Simulation summary

compound & space group & case & method & remark & result \\
\hline
Zn4SeS3 & P-43m & Bi on S's site, an ordered alloy & HSE06 & this charge state isn't settled & d$_{NN}$(Bi–S) at q = +5 2.60 Å; displacement of Bi from the lattice site in charge state +5 1.79 Å; d$_{NN}$(Bi–Zn) at q = +2 2.77 Å; displacement of Bi from the lattice site in charge state +2 0.36 Å; d$_{NN}$(Bi–Zn) at q = +1 2.73 Å; displacement of Bi from the lattice site in charge state +1 0.01 Å \\
stibnite (Sb$_{2}$S$_{3}$) & - & Bi$_{\mathrm{S}}$ defect, Wyckoff 4c, CN = 3 (Sb), d$_{avg}$ = 2.75 Å & r2SCAN+rVV10 & - & d$_{NN}$(Bi–S) at q = +1 2.63 Å; displacement of Bi from the lattice site in charge state +1 0.70 Å; d$_{NN}$(Bi–Sb) at q = -1 2.90 Å; displacement of Bi from the lattice site in charge state -1 0.28 Å \\